Simulation summary

- CuAlCl4 (P-42c), native copper interstitial, at the defect's most favorable μ limit: r2SCAN with HSE06 band edges defect formation energy with E_F halfway between the VBM and CBM 2.03 eV
- Sr(NO3)2 (Pa-3), hydrogen interstitial, host decomposition products as atomic reservoirs: r2SCAN with HSE06 band edges (remark: further charges may be stable) defect formation energy with E_F halfway between the VBM and CBM 2.57 eV